First-principles data

| Compound | Space group | System | Method | Remark | Result |
|---|---|---|---|---|---|
| gaseous RuCp(CO)⁻ | - | anion of: carbonyl(cyclopentadienyl)ruthenium | ωB97M-V//ωB97X-D3(BJ) | - | ground-state spin multiplicity 3 |
| reaction Co(Cp)* + H* → Co* + CpH* on Al/Co-terminated CoAl(110) | - | - | r2SCAN+rVV10//rev-vdW-DF2 | the same calculation in rev-vdW-DF2 missed its lab check; the energy of spin polarization is rev-vdW-DF2's; may be too high, as its change with spin is borrowed; the saddle is only one stage's, and another may be higher; the barrier may be too low, as DFT didn't follow the whole path; DFT didn't follow the whole path; the slab's lower magnetic state isn't used | activation barrier from the separately adsorbed reactants 2.23 eV |
| planar-constrained hexagonal h-AlN with 16.7% of the cations replaced by Ca and 16.7% by Zr | - | stress-free, one quasi-random Al32Ca8Zr8N48 cell | r2SCAN+rVV10 | the same calculation in HSE06 missed its lab check | theoretical band gap (counting any defect levels) 1.02 eV |
| breakdown of CCCC already adsorbed on rhodium (111) into CCC* and adsorbed C | - | - | harmonic transition-state theory on rev-vdW-DF2 | this method missed its lab check on barriers | log10 of the forward rate constant in s⁻¹ (200 °C) 0.1; log10 of the forward rate constant in s⁻¹ (300 °C) 2.3; log10 of the forward rate constant in s⁻¹ (400 °C) 3.8; log10 of the backward rate constant in s⁻¹ (300 °C, per site at unit coverages) -0.2 |
| wurtzite Al$_{0.67}$Sc$_{0.33}$N co-doped with Zn (4.17% of cation sites) and Hf (4.17% of cation sites) | - | stress-free, one quasi-random Al28Sc16Hf2Zn2N48 cell | r2SCAN+rVV10 | the same calculation in HSE06 missed its lab check | theoretical band gap (counting any defect levels) 3.19 eV |
| 4H-SiC | #186 | N interstitial, net spin 1 μB at charge 0 and 0 μB at charge -1, in a metastable form at charge -1 | HISS | such values missed their lab check | vertical emission energy if radiative (electron capture at charge 0) 0.10 eV; vertical photoionization energy (electron release from charge -1) 2.05 eV; vertical emission energy if radiative (hole capture at charge -1) 1.63 eV; vertical photoionization energy (hole release from charge 0) 3.59 eV |
| GaAs (F-43m) with Te on 3.7% of the As sites (8.1×10²⁰ cm⁻³) | - | periodic array of neutral dopants, at the undoped r2SCAN lattice, no spin-orbit coupling | HSE06 on r2SCAN geometries | not checked against measurements | dopant scattering potential for electrons (rms matrix element times cell volume, between states 0.64 Å⁻¹ apart and 0.49 eV from the band edge) 21 eV Å³ |
| hydroxylated m-ZrO$_2$($\bar{1}$11) surface (4.5 bridging OH/nm²) | - | reaction C3H9OSi* + H2 → C3H10OSi + H* at a full inhibitor layer of (dimethylamino)trimethylsilane (bound by SiMe3(NMe2) + H* → SiC3H9* + C2H7N; 3.0 per nm²), 1.33 nm² cell, gas at 10 Pa | transition-state theory on r2SCAN+rVV10 | this method missed its lab check on layers' densities and losses | Arrhenius activation energy of desorption of the gaseous product (250 °C) 1.00 eV; log10 of the prefactor of desorption of the gaseous product in s⁻¹ (250 °C) 18.0; log10 of the rate constant of desorption of the gaseous product in s⁻¹ (250 °C) 8.4 |
| SiCl2(CH3)2 adsorbed on Cu(111) | - | - | r2SCAN+rVV10//rev-vdW-DF2 | the same calculation in rev-vdW-DF2 missed its lab check | adsorption energy (negative if bound) -0.55 eV; formation energy (against CH4(g), SiH4(g), HCl(g) and H2(g)) -2.05 eV |
| one Ca adatom on unsupported graphene with a four-atom hole (a C and its three first neighbours) whose 6 dangling bonds are each passivated by one H | - | - | r2SCAN+rVV10 | not checked against measurements; leaving the opening costs more | barrier to pass through the sheet from where it lands 0.50 eV |
| GaN:Ge (P6₃mc) with [Ge] = 9.2×10²⁰ cm⁻³ (2.08% of Ga sites) | - | periodic array of neutral dopants, at the undoped r2SCAN lattice, no spin-orbit coupling | HSE06 on r2SCAN geometries | not checked against measurements | band velocity relative to the undoped band's (corrected for the array's band folding, at the Fermi surface) 1.02; spectral weight kept by the unfolded band (at the Fermi surface) 97 %; share of the band on Ge (at the Fermi surface) 2.0 %; share of the band on the replaced atom before doping (at the Fermi surface) 0.7 % |
| gaseous AlMe2(GeH3) | - | name: (germyl)dimethylaluminium | PBE0-D3(BJ)//ωB97X-D3(BJ) | not checked against measurements | vertical ionization energy 8.98 eV; adiabatic ionization energy 8.17 eV; adiabatic electron affinity 0.59 eV; anion vertical detachment energy 1.33 eV |
| a-InGaZnO$_4$ terminated by OH at an areal density of 6.9 nm⁻² | - | band of the O-H stretch of hydrogen-bonded OH bonded to Ga and In (one mode per cell), 1.2 nm² cell | r2SCAN+rVV10 | such values missed their lab check in r2SCAN+rVV10; one small patch, and a learned potential made the glass | harmonic wavenumber 3367 cm-1; harmonic wavenumber with D in place of H 2456 cm-1 |
| the aqueous conversion of [MoO2(C6H5O2)(OH)(H2O)] (distorted octahedral, singlet, ligand bound by 1 phenolic O and 1 phenolic OH, protonated at coordinated phenolic O) to [MoO2(C6H5O2)(OH)] (trigonal bipyramidal, singlet, ligand bound by 1 phenolic O and 1 phenolic OH, protonated at coordinated phenolic O) | - | balanced by liquid water; ligand, in any protonation state: catecholate | LC-ωPBE-D3(BJ)/SMD//B3LYP-D4 with no outer waters | not checked against measurements | standard Gibbs energy change at 25 °C 1.8 kJ/mol |
| amorphous WO$_3$ with an OH density of 4.1 nm⁻², as a model of native W oxide | - | reaction MoCp2H2 → MoH(C5H5)2* + H* (MoCp2H2 = bis(cyclopentadienyl)dihydridomolybdenum), 1.46 nm² cell, gas at 10 Pa | transition-state theory on r2SCAN+rVV10 | this method missed its lab check on sticking probabilities; a higher saddle may lie on the way; an unconfirmed saddle; one patch of a glass that a learned potential made; with estimated vibrations | log10 of the prefactor of the reaction from the adsorbed state in s⁻¹ (250 °C) 12.3; log10 of the rate constant of the reaction from the adsorbed state in s⁻¹ (250 °C) -0.8 |
| cubic W | #229 | in hydrostatic tension | r2SCAN | not checked against measurements; approximate; only a few wavevectors were tested | true stress at the first instability (by a soft phonon) 50.1 GPa; engineering mean linear strain at the first instability 10.2 % |
| bare, unpassivated (0001) surface of the α polymorph of Al$_2$O$_3$ | - | surface Al atom (bonded to 3 O, and to C of the adsorbate; 0.4 Å above the adsorbate-free surface's top heavy atom; one of 2 alike) beside intact adsorbed AlMe2Cl, coverage 0.73 per nm² | PBEsol ΔSCF on r2SCAN+rVV10 geometries | its lab check passed, but had no case like this; its calibration, in a metal, may not carry over | core-level Al 2p3/2 binding energy (from the vacuum level of the adsorbate-free surface, calibrated to one measured line) 78.79 eV |
| TiN | Fm-3m | randomly placed Ti vacancies, 5.8 per 100 lattice sites, or 12% of the Ti sites, atoms at rest, averaged over directions | LDA + Kubo-Greenwood on PBEsol geometries | not checked against measurements | residual resistivity 62.0 μΩ cm; residual resistivity per defect concentration 11 μΩ cm per % of sites |
| rearranged form of amorphous SiO2 with F | - | one impact of a neutral 50 eV Ar atom, incident along the normal, aimed at a point 0.1 Å from the middle of the widest gap between the top atoms, on a line that passes 1.84 Å from F 0.5 Å below the top and 1.56 Å from O 1.2 Å below the top, slab at 0 K, at the moment of the greatest force on the projectile | r2SCAN | not checked against measurements; one trajectory, not a mean; a learned potential made the glass | potential energy (relative to the slab at rest and the projectile far away) 20.74 eV |
| non-crystalline In–Ga–Zn oxide with [In]:[Ga]:[Zn] = 2:2:1 | - | O atom (bonded to 1 In, 1 Ga and 1 Zn; 3.27 Å from the defect) at interstitial H (charge -1; as a hydroxyl; nearest metals Zn at 2.5 Å, In at 2.7 Å, Zn at 2.7 Å, In at 3.0 Å and Ga at 3.1 Å) | r2SCAN | not checked against measurements; a learned potential made the glass; metals trap two of the electrons, and in HSE06 such forms are almost never as stable as charge +1; without the cell's charged background, about 0.2 eV higher per unit of positive charge; with the core hole its sign may differ | initial-state O 1s binding-energy shift (relative to its element's mean in the defect-free film) -0.91 eV; initial-state O 1s binding-energy shift (relative to the same atom without the defect) -0.69 eV |
| non-crystalline In–Ga–Zn oxide with [In]:[Ga]:[Zn] = 5:1:3 | - | O atom (bonded to 4 In; 3.26 Å from the defect) at an O vacancy holding one H (charge +1; as H on metal; the missing O was bonded to 2 In, 1 Ga and 1 Zn; nearest metals Ga at 2.0 Å, In at 2.3 Å, In at 2.5 Å, Zn at 2.5 Å and In at 3.4 Å) | LAK on r2SCAN geometries | such values missed their lab check; a learned potential made the glass; the sign means little, as η is near 1 | quadrupole coupling C_Q of ¹⁷O -1.73 MHz |
| NiSi | Pnma | Cl trapped at a vacancy of Ni, Cl next to 5 Ni and 1 Si, one Si atom moved from its own site to a site of Ni, including the vacancy's formation, Cl taken from HCl with release of H2, removed Ni referred to the pure element | RPBE on rescaled r2SCAN geometries | not checked against measurements | solution energy (without zero-point energy) 5.64 eV; solution energy (with zero-point energy from r2SCAN) 5.63 eV |
| polar orthorhombic (Pca21) HfO2 with Gd on 3.12% of the cation sites, Sc on 3.12% of the cation sites and compensating vacancies on 1.56% of the O sites | - | stress-free, one quasi-random Hf30GdScO63 cell, lowest unconstrained path found for polarization reversal in 32 formula units | HSE06 on r2SCAN+rVV10 geometries | 4f levels left out | theoretical band gap (at the transition state) 5.04 eV |
| neutral Al atom interacting with a neutral Ta atom in vacuum | - | lowest electronic state found, classical scattering by the repulsive part of the potential, by centre-of-mass energy | scalar-relativistic r2SCAN | not checked against measurements | momentum-transfer cross section (at 100 eV) 3.90 Å²; momentum-transfer cross section (at 300 eV) 2.34 Å²; momentum-transfer cross section (at 1000 eV) 1.19 Å²; momentum-transfer cross section (at 3000 eV) 0.603 Å² |